Within r²SCAN+rVV10, a short-circuited TiN(111)/Hf0.5Zr0.5O2(001)/TiN(111) capacitor with a polar Pca2_1 film and Ti-terminated electrodes (10 cation planes thick, ordered alloy, rock-salt TiN strained to fit the film, abrupt single-domain model, polarization counted from cubic fluorite, at the interface that the polarization points toward) (remark: not checked against measurements; the film became distorted at an interface; the film reconstructed here) is found to have an interfacial Zr–Ti contact density (Zr in the film, Ti in the electrode) of 13.9 per nm², a shortest Zr(film)–Ti(electrode) distance of 2.88 Å and a mean contact distance between the film's zirconium and the electrode's titanium atoms of 3.37 Å.